{"compound": "the reaction CN* → C* + N* on Ni/Si-terminated NiSi(111)", "method": "harmonic transition-state theory on optB88-vdW//rev-vdW-DF2", "remark": "the same calculation in rev-vdW-DF2 missed its lab check on barriers; the surface itself rearranges", "log10(k_rev/s⁻¹) at 300 °C, per site at unit coverages": 0.4}